{"compound": "CH3C(CH)OH* → CH2C(CH)OH* + H* on Ni(111)", "method": "optB88-vdW//rev-vdW-DF2", "remark": "not checked against measurements", "reaction energy with each species adsorbed separately [eV]": -0.02}
{"compound": "reaction Ni(tmeda)Cl* + AlH(CH3)2Cl* → NiH(tmeda)Cl* + Al(CH3)2Cl* on Al/Ni-terminated NiAl(110)", "system": "tmeda: tetramethylethylenediamine", "method": "r²SCAN+rVV10//rev-vdW-DF2", "remark": "this method puts whole depositions too far uphill", "reaction energy with each species adsorbed separately [eV]": -0.99}
{"compound": "OH-terminated amorphous Al2O3 (7.2 OH nm⁻²)", "system": "reaction O-H* + WCl5 → O-WCl4* + HCl, 1.11 nm² cell", "method": "r²SCAN+rVV10", "remark": "not checked against measurements; one patch of a glass that a learned potential made; the slab has a lower form", "E(adsorbed products) − E(separated reactants) [eV]": -2.12, "ΔE_rxn (separated reactants → separated products) [eV]": -1.63, "E_des of the gaseous product [eV]": 0.49}
{"compound": "cyclo[CCHCH2CHCHCHCH2CH]* → cyclo[CCCH2CHCHCHCH2CH]* + H* on Rh(111)", "method": "r²SCAN+rVV10//rev-vdW-DF2", "remark": "not checked against measurements; the slab's lower magnetic state isn't used", "reaction energy with each species adsorbed separately [eV]": -0.14}
{"compound": "clean Si(001)-2×1 with a single Sb atom at the nearest non-bonded equivalent surface site", "system": "reaction PH3(g) → PH2* + H* (dissociative adsorption) at the two atoms of one dimer (bare Si and bare Si), 2.36 nm² cell", "method": "rev-vdW-DF2//r²SCAN+rVV10", "remark": "not checked against measurements", "reaction energy from separated reactants to product [eV]": -2.19}
{"compound": "bare TiN(100)", "system": "reaction Ru(tmm)(CO)3 → Ru(tmm)(CO)2* + CO* (Ru(tmm)(CO)3 = tricarbonyl(trimethylenemethane)ruthenium) at a full inhibitor layer of thiophene (bound by thiophene → C4H3S* + ½ H2; 3.9 per nm²), less one molecule per cell,, 1.78 nm² cell", "method": "optB88-vdW//r²SCAN+rVV10", "remark": "not checked against measurements", "E(adsorbed products) − E(separated reactants) [eV]": -0.19}
{"compound": "amorphous Si3N4 with 4.3 NH2 and 4.3 NH per nm²", "system": "reaction B2H6 → B2H6* (in which its B-H bond parts), 1.16 nm² cell", "method": "r²SCAN+rVV10", "remark": "not checked against measurements; its edge-sharing tetrahedra may be unusually reactive; one patch of a glass that a learned potential made; other bonds change too; the slab has a lower form", "E(adsorbed products) − E(separated reactants) [eV]": -0.94}
{"compound": "BHBr2* → BHBr* + Br* on W(110)", "method": "rev-vdW-DF2", "remark": "not checked against measurements", "reaction energy with each species adsorbed separately [eV]": -1.08}
{"compound": "BF3* → BF2* + F* on Mo(321)", "method": "r²SCAN+rVV10//rev-vdW-DF2", "remark": "not checked against measurements", "reaction energy with each species adsorbed separately [eV]": -0.56}
{"compound": "reaction Co(Me-amd)* → Co* + Me-amd* on Si-terminated CoSi2(111)", "system": "Me-amd: N,N'-dimethylacetamidinate", "method": "r²SCAN+rVV10//rev-vdW-DF2", "remark": "this method puts whole depositions too far uphill", "reaction energy with each species adsorbed separately [eV]": -0.07}
{"compound": "reaction W((CH3)3CN)2(N(CH3)2)2* + H* → W((CH3)3CN)2(N(CH3)2)* + HN(CH3)2* on Si-terminated tetragonal WSi2(112)", "method": "rev-vdW-DF2", "remark": "this method puts whole depositions too far uphill", "reaction energy with each species adsorbed separately [eV]": -1.04}
{"compound": "bare Ru(0001)", "system": "reaction SiMe3(NEt2) → C7H18NSi* + H* (by C-H scission; SiMe3(NEt2) = (diethylamino)trimethylsilane), 1.01 nm² cell", "method": "RPBE//r²SCAN+rVV10", "remark": "not checked against measurements", "energy change from isolated reactants to adsorbed products, surface annealed [eV]": 0.89}
{"compound": "H-terminated Si(110) except at the reaction site", "system": "reaction Ge2H6(g) → Ge2H5* + H* (dissociative adsorption) at two bonded surface atoms (bare Si and bare Si), 1.25 nm² cell", "method": "rev-vdW-DF2//r²SCAN+rVV10", "remark": "not checked against measurements; other bonds change too; the product isn't quite the equation's", "reaction energy from separated reactants to product [eV]": -1.33}
{"compound": "OSG (SiCOH) with one methyl group per three Si atoms (modeled as Si30C10O55H30)", "system": "reaction Si-CH3 + HF → Si-F + CH4 of one molecule with one Si-CH3 bond, at one 1.84 Å bond picked as typical, with the attacked Si bonded to 3 O and 1 C, and the leaving C to 3 H and 1 Si at angles of 111°, 111° and 111° to the bond", "method": "rev-vdW-DF2 on r²SCAN+rVV10 geometries", "remark": "the same calculation in r2SCAN+rVV10 missed its lab check on reaction energies; the glass is a bond-switching model", "reaction energy E_rxn (w.r.t. the isolated molecule and bare glass, by-product outgassed, negative if downhill) [eV]": -1.34}
{"compound": "elementary step CH3NC(CH3)NCH* + O* → CH3NC(CH3)NC* + OH* on Cu(111)", "method": "RPBE//rev-vdW-DF2", "remark": "not checked against measurements", "reaction energy with each species adsorbed separately [eV]": -0.63}
{"compound": "CH3NC(CH3)(O)NCH3(ads) → CH3NC(CH3)O(ads) + CH3N(ads) on Ir(111)", "method": "r²SCAN+rVV10//rev-vdW-DF2", "remark": "not checked against measurements", "reaction energy with each species adsorbed separately [eV]": -1.84}
{"compound": "SiFI(ads) → SiI(ads) + F(ads) on Si-terminated tetragonal MoSi2(112)", "method": "rev-vdW-DF2", "remark": "not checked against measurements; the surface itself rearranges", "reaction energy with each species adsorbed separately [eV]": -0.31}
{"compound": "reaction CuCl* → Cu* + Cl* on Al-terminated θ-CuAl2(001) precovered with 15.7 Al per nm²", "system": "1.46 nm² cell", "method": "r²SCAN+rVV10//rev-vdW-DF2", "remark": "this method puts whole depositions too far uphill; the surface itself rearranges; an adsorbed state may be short-lived; it may split as it lands", "reaction energy with each species adsorbed separately [eV]": -0.46}
{"compound": "Cl-terminated Ge(100)-(2×1), one Cl per dimer atom", "system": "etch step (*Ge)2GeCl2 → the surface without it + GeCl2(g) (GeCl2 leaving; once the site has reacted with 1 Cl2), 1.28 nm² cell", "method": "rev-vdW-DF2//r²SCAN+rVV10", "remark": "not checked against measurements; includes the strain of a crowded layer", "reaction energy to the adsorbed products, before desorption [eV]": 0.05}
{"compound": "reaction of adsorbed Ta(CH3CH(CH2)CH3)I4 with adsorbed H to give adsorbed TaI4 and CH3CH(CH3)CH3 on Al-terminated Al3Ta(110)", "method": "r²SCAN+rVV10//rev-vdW-DF2", "remark": "this method puts whole depositions too far uphill", "reaction energy with each species adsorbed separately [eV]": -1.77}
{"compound": "elementary step CHCCHC* + O* → CCHCC* + OH* on Co(0001)", "method": "optB88-vdW//rev-vdW-DF2", "remark": "not checked against measurements", "reaction energy with each species adsorbed separately [eV]": 0.67}
{"compound": "decomposition of SiClF3* into SiF3* and Cl* over Si/Ti-terminated TiSi2(131) in the C54 phase (lattice constants ordered a < b < c)", "method": "rev-vdW-DF2", "remark": "not checked against measurements", "reaction energy with each species adsorbed separately [eV]": -1.91}
{"compound": "CH2N(CH2)CHC* ⟶ CH2N(CH)CHC* + H* at the Ni-terminated (100) facet of δ-phase Ni2Si (lattice constants b < a < c)", "method": "RPBE//rev-vdW-DF2", "remark": "not checked against measurements", "reaction energy with each species adsorbed separately [eV]": 0.65}
{"compound": "amorphous SiO2 with 4.1 OH per nm²", "system": "reaction O-H* + (O)2Zr(NMe2)2* → (O)3Zr(NMe2)* + HNMe2 (later ligand exchange; following O-H* + Zr(NMe2)4 → O-Zr(NMe2)3* + HNMe2 and then O-H* + O-Zr(NMe2)3* → (O)2Zr(NMe2)2* + HNMe2; the grafted Zr is bonded to two O of the surface), 1.45 nm² cell", "method": "ωB97M-V//r²SCAN+rVV10", "remark": "not checked against measurements; one patch of a glass that a learned potential made", "overall reaction energy to separated products, best site found [eV]": -0.01}
{"compound": "adsorbed Ta(CH3O)5 + adsorbed H → adsorbed Ta(CH3O)4 + adsorbed CH3OH on Si-terminated TaSi2(10-12)", "method": "rev-vdW-DF2", "remark": "this method puts whole depositions too far uphill", "reaction energy with each species adsorbed separately [eV]": 0.37}
{"compound": "OSG (SiCOH) with one methyl group per Si atom (modeled as Si22C22O33H66)", "system": "reaction Si-CH3 + H2 → Si-H + CH4 of one molecule with one Si-CH3 bond, at one 1.85 Å bond picked for a low transition state, with the attacked Si bonded to 2 O and 2 C, and the leaving C to 3 H and 1 Si at angles of 111°, 111° and 113° to the bond", "method": "PBE0-D3(BJ) on r²SCAN+rVV10 geometries", "remark": "the same calculation in r2SCAN+rVV10 missed its lab check on reaction energies; the glass is a bond-switching model", "reaction energy E_rxn (w.r.t. the isolated molecule and bare glass, by-product outgassed, negative if downhill) [eV]": -0.06}
{"compound": "H-free a-SiO_xC_y with 9 at.% C (cell composition Si42C10O64)", "system": "reaction Si-C + H2 → Si-H + H-C of one molecule with one Si-C bond, at one 2.05 Å bond picked for a low transition state, with the attacked Si bonded to 2 O and 2 C, and the leaving C to 4 Si at angles of 100°, 101° and 113° to the bond", "method": "rev-vdW-DF2 on r²SCAN+rVV10 geometries", "remark": "the same calculation in r2SCAN+rVV10 missed its lab check on reaction energies; the glass is a bond-switching model", "E(product) − E(empty glass) − E(free molecule) [eV]": -0.01}
{"compound": "reaction SiH* → H* + Si* on Sc/Si-terminated ScSi(010) (axes c < a < b)", "method": "optB88-vdW//rev-vdW-DF2", "remark": "not checked against measurements; the program warned about an electronic state", "reaction energy with each species adsorbed separately [eV]": -0.21}
{"compound": "Si40C44H60 model of a-SiC:H at 42 at% H", "system": "reaction Si-CH3 + HCl → Si-Cl + CH4 of one molecule with one Si-CH3 bond, at one 1.89 Å bond picked for a low product, with the attacked Si bonded to 4 C, and the leaving C to 3 H and 1 Si at angles of 104°, 109° and 122° to the bond", "method": "r²SCAN on r²SCAN+rVV10 geometries", "remark": "the same calculation in r2SCAN+rVV10 missed its lab check on reaction energies; the glass is a bond-switching model", "reaction energy E_rxn (w.r.t. the isolated molecule and bare glass, by-product outgassed, negative if downhill) [eV]": -1.37}
{"compound": "the reaction MoO(OH)Cl2* → MoOCl2* + OH* on Si-terminated Mo3Si(110)", "method": "r²SCAN+rVV10//rev-vdW-DF2", "remark": "this method puts whole depositions too far uphill", "reaction energy with each species adsorbed separately [eV]": 0.08}
{"compound": "OH-terminated amorphous TiO2 (4.1 OH nm⁻²)", "system": "reaction O-[C3H9Si]* + Ti(NMe2)4 → O-Ti(NMe2)3* + [C3H9Si]NMe2 (Ti(NMe2)4 = tetrakis(dimethylamido)titanium) at a full inhibitor layer of (dimethylamino)trimethylsilane (bound by SiMe3(NMe2) + H* → SiC3H9* + C2H7N; 3.4 per nm²), 1.46 nm² cell", "method": "rev-vdW-DF2//r²SCAN+rVV10", "remark": "not checked against measurements; one patch of a glass that a learned potential made; the separated products may be too high", "ΔE_rxn (separated reactants → separated products) [eV]": -0.33}
{"compound": "the reaction Al(C2H5)Br* → Al(C2H5)* + Br* on Al/Sc-terminated Al3Sc(111)", "method": "optB88-vdW//rev-vdW-DF2", "remark": "this method puts whole depositions too far uphill", "reaction energy with each species adsorbed separately [eV]": -0.03}